Compound; Space group; Case; Functional; Remark; Result
WC; P-6m2; interstitial Br (Br_i) diffusion, equilibrium site Br in place of an ejected C, saddle of highest energy on the (001) in-plane path, Br with 3 nearest C and 6 nearest W, host C moved off lattice sites; r2SCAN meta-GGA; -; "QTAIM atomic charge q(Br) -0.66 e; Br Bader volume 13.2 Å³"
amorphous SiO2 terminated with 2.1 OSiMe3 and 2.1 OH per nm²; -; "Br atom (bonded to Hf; Br-Hf 2.56 Å; one of 2 alike) of intact adsorbed HfBr4, 0.69 nm⁻² coverage"; r2SCAN on r2SCAN+rVV10 geometries; "one small patch, and a learned potential made the glass; the surface is metastable, as it has a lower form"; "initial-state Bader charge of Br (no core hole) -0.62 e; Q_Bader of Br (final state, incl. core-hole charge) 0.09 e; core-hole-induced increase in the adsorbate's Bader electron count (overestimates CT) 0.11"
AlN(0001) with a 3:4 ratio of adsorbed F to top-layer Al; -; "Br atom (bonded to Al of the surface; accepting an H bond from F) of reacted HBr (split into Br (on Al) and H (on F)), 1.00 nm⁻² coverage"; r2SCAN on r2SCAN+rVV10 geometries; "the slab has an unscreened polarization field; other products may be lower"; "initial-state Bader charge of Br (no core hole) -0.64 e; Q_Bader of Br (final state, incl. core-hole charge) 0.09 e; core-hole-induced increase in the adsorbate's Bader electron count (overestimates CT) 0.26"
Ti5Si3; P6_3/mcm; Br interstitial, energetically preferred site, Br with 6 neighboring Ti; r2SCAN meta-GGA; -; "QTAIM atomic charge q(Br) -1.03 e; Br Bader volume 19.3 Å³"
additional Br atom in a-Ru50Ta50; -; in one cell, at the highest saddle of the easiest endless path, with nearby atoms Ru 2.33, Ta 2.39, Ta 2.50, Ru 2.61, Ru 2.71, Ta 2.74, Ta 2.77, Ta 2.85 Å away; r2SCAN meta-GGA; a learned potential made the glass; "Bader charge Q_B of bromine -0.83 e; approx. partial volume V_Br 19.2 Å³; displacement of the most displaced host atom (Ru) 0.69 Å"